DFT results

* BiZr6Ti [#147]: r2SCAN volume 23 Å^3/atom